Calculated properties

CeO2 (Fm-3m), fluorite-type structure, in tension along [111], other stresses relaxed / r²SCAN / transverse strain ε_⊥ orthogonal to [1-10] and the load under an applied tensile strain of 1% -0.4 % / transverse strain ε_⊥ orthogonal to [1-10] and the load under an applied tensile strain of 2.5% -0.9 % / transverse strain ε_⊥ orthogonal to [1-10] and the load under an applied tensile strain of 5% -1.6 % / transverse strain ε_⊥ orthogonal to [1-10] and the load under an applied tensile strain of 7.5% -2.3 % / transverse strain ε_⊥ orthogonal to [1-10] and the load under an applied tensile strain of 10% -2.8 % / transverse strain ε_⊥ orthogonal to [1-10] and the load under an applied tensile strain of 12.5% -3.3 %
surface reaction CH3CHC(O)CHCHCHCH_ads → CH2CHC(O)CHCHCHCH_ads + H_ads on single-crystal Ni(111) / optB88-vdW//rev-vdW-DF2 (remark: the same calculation in rev-vdW-DF2 missed its lab check; close to its periodic image, so may depend on the cell's size) / activation barrier relative to the adsorbed reactant 0.64 eV